H-passivated Si(100)-2×1 with each dimer atom bonded to one H, reaction BuPO3H2 → O2P(OH)Bu* + H* (by O-H scission, opening one of the surface's Si-Si bonds; BuPO3H2 = butylphosphonic acid), cell footprint 1.18 nm²
functional: ωB97M-V//r2SCAN+rVV10
remark: r2SCAN+rVV10 missed its lab check on barriers; a lower path may exist
activation energy from the adsorbed state: 1.16 eV
E_TS − E(separated reactants): 0.36 eV

gas-phase reaction Sc(OiPr)3 + H2O → Sc(OH)(OiPr)2 + iPrOH
functional: r2SCAN-D4//PBE0-D3(BJ)
remark: not checked against measurements; the saddle lies below the separated products; the reactants first form a complex; the barrier from the reactants' complex may be much higher
enthalpy of activation at 298 K (one step, relative to separated reactants): -81.2 kJ mol⁻¹

α-cristobalite SiO2(101) with 4.9 Q3 silanols (single Si-OH) per nm², reaction O-Hf(NEt2)3* + H2O + H2O → O-Hf(NEt2)2(OH)* + HNEt2 + H2O (co-reactant's ligand exchange; following O-H* + Hf(NEt2)4 → O-Hf(NEt2)3* + HNEt2; the grafted Hf is bonded to one O and one OH of the surface), cell cross-section 1.63 nm² parallel to the surface
functional: r2SCAN+rVV10
net charge of the reacting Hf atom from Bader analysis of the transition state: 2.55 e
net charge of the reacting N atom from Bader analysis of the transition state: -1.23 e

CsCl-type ruthenium aluminide, Ga atom occupying a Ru lattice site
functional: RPBE
remark: not checked against measurements
defect relaxation volume: 3.3 Å³
dE_f/dε for biaxial strain in the (001) plane, tension positive: -42 meV/%
strain coefficient of the formation energy for uniaxial stress along [100], tension positive: -14 meV/%